molybdenum(VI) oxide-II (P2_1/m), +4.5% [100]/[010] shear strain; EV93; strong-absorption onset (α = 10 μm⁻¹): 3.094 eV; reflectivity at 589 nm: 22.13 %; refractive index at 589 nm: 2.776; extinction coefficient at 589 nm: 0.000; refractive index at 193 nm: 1.644; extinction coefficient at 193 nm: 0.959 [measured: unstrained MoO3 (Pnma): refractive index 2.3]
sodium hydrogen sulfide (NaHS) (P2_1/m), at the lattice parameters of NaHSe; SevenNet-0+D3(BJ) (machine-learned potential); incompressibility: 11 GPa
Sb2Se2Te (C2/m); r2SCAN+D3(BJ); ΔH_f: -0.24 eV per atom
As2Ga3InP2 (Cm); HSE06@PBE; calculated E_g (direct): 1.431 eV
AgAlSe3Zn (Cc); r²SCAN; directional harmonic mean hole mass ⟨1/m_h*⟩⁻¹: 0.959 m_0; E_rel (reference: Cm ordering, 71% unlike pairs): -2.123 meV atom⁻¹
Cd3GeS3Te (Amm2); HSE06; strong-absorption onset (α = 10 μm⁻¹): 2.610 eV; reflectivity at 589 nm: 27.02 %; refractive index at 589 nm: 3.164; extinction coefficient at 589 nm: 0.057; refractive index at 193 nm: 1.872; extinction coefficient at 193 nm: 1.731
BaV4O6 (P4/mmm), on the lattice of BaNb4O6; PBEsol; density of electronic states g(E) within roughly 0.4 eV on either side of the Fermi level: 0.541 states/eV per atom; spin polarisation of the electronic states near the Fermi level: 22.89 %; largest atomic spin magnetic moment: 0.986 μB
Mo3Pt5 (Cmmm); vdW-DF-cx; calculated E_gap: 0.00 eV
O3-NaCoO2 (R-3m), -1% uniaxial strain along [1-100]; PBEsol (remark: doubtful); direction-averaged optical dielectric constant: 8.105; directionally averaged long-wavelength refractive index: 2.847
Mn4MoTi (F-43m); r²SCAN; ΔH_f: 0.14 eV per atom
Pt6TiZn (P4/mmm); r²SCAN; ΔH_f: -0.70 eV per atom
HfS2Se2W (Cm); rVV10; mean bond length between the W site and its 6 nearest neighbours: 2.543 Å
BaS3Si (C2/m); PBEsol; average volume per atom: 24.3 Å³ per atom
Pb2Cr3As2O2 (I-4m2); r²SCAN; density of electronic states g(E) within roughly 0.2 eV on either side of the Fermi level: 0.369 states/eV per atom; spin polarisation of the electronic states near the Fermi level: 27.51 %; largest atomic spin magnetic moment: 3.531 μB
AgNiRu6 (P2/m); WC; density of electronic states g(E) within roughly 0.2 eV on either side of the Fermi level: 0.971 states/eV per atom
rhombohedral LAO (R-3c), +3.6% [1-100]/[11-20] shear strain; r2SCAN0; calculated E_g (direct): 6.294 eV [measured: unstrained LaAlO3 (perovskite, R-3c): band gap 5.6 eV]